Computed values

Formula; Symmetry; System; Theory; Remark; Result
InAl4Sb5; I-4; -; HSE; -; calculated smallest direct gap 1.860 eV
TiGe2O6; P-31m, no. 162; -; r²SCAN; -; electron effective mass m* 1.35 m0
Ag2AuIn; P4/mmm, no. 123; -; HSE; -; incompressibility 94 GPa
BaSiTe3; C2/m, no. 12; -; LDA; -; calculated band-gap energy 1.07 eV
ZrTiIr6; P4/mmm; -; r²SCAN; -; formation energy -0.78 eV atom⁻¹
ZrNiGe half-Heusler; -; -1.5% equibiaxial strain in (001); r²SCAN; -; "lowest Γ-point phonon frequency excluding acoustic modes (imaginary reported as negative) 210.2 cm⁻¹; average κ_L at 300 K 20.93 W m⁻¹ K⁻¹; phonon thermal conductivity perpendicular to the c-axis at 300 K 21.30 W m⁻¹ K⁻¹; κ_ph ∥ c at 300 K 20.21 W m⁻¹ K⁻¹; Tr(κ_L)/3 at 300 K with zero isotopic mass variance 24.56 W m⁻¹ K⁻¹"
HfWTi2C4; R3m, no. 160; -; GGA-PBEsol; -; volume per atom 10.5 Å^3/atom
AuAlSe2; I-42d, no. 122; -; PBEsol+D4; doubtful: the gap is so narrow that the bands may be crossed or inverted; calculated band-gap energy 0.11 eV
Hg7S2Se3Te2; R3m, no. 160; -; HSEsol+SOC; doubtful: the gap is so narrow that the bands may be crossed or inverted; calculated smallest direct gap 0.046 eV
Ba4PBiO; I4mm; -; GGA-PBEsol; -; formation energy -1.50 eV atom⁻¹
Li2PbGeTeS2Se; Cm, no. 8; -; GGA-PBEsol; -; "average high-frequency dielectric constant 10.23; mean long-wavelength refractive index 3.199"
AuAgF6; R-3, no. 148; -; HSE; -; calculated smallest direct gap 1.726 eV
Pb4SiGe3; P3m1; -; GGA-PBEsol; -; incompressibility 43 GPa
LaCeIr2Ga6; Amm2, no. 38; -1% equibiaxial strain in (001); HSE; -; "near-Fermi-level density of states (DOS, window half-width ≈ 0.2 eV) 0.600 states/eV per atom; strain energy per atom 1.218 meV per atom; average in-plane normal stress (+ tensile, − compressive) -0.995 GPa"
CsRb2KH4; Cmmm, no. 65; -; r²SCAN; -; static ε_r 7.9
In2Ga2SbAs3; R3m; -; GGA-PBEsol; -; "lowest Γ-point phonon frequency excluding acoustic modes (imaginary reported as negative) 34.15 cm⁻¹; average κ_L at 300 K 12.96 W m⁻¹ K⁻¹; phonon thermal conductivity perpendicular to the c-axis at 300 K 13.86 W m⁻¹ K⁻¹; Tr(κ_L)/3 at 300 K with zero isotopic mass variance 13.05 W m⁻¹ K⁻¹"